Computed values

compound	space group	case	method	Bader charge on Ir for defect charge state q = +2 [e]	Bader charge on Ir for defect charge state q = +1 [e]
ordered In0.25Al0.75P	P-43m, no. 215	Ir dopant on an In site, an ordered alloy	r2SCAN	-0.13	-0.12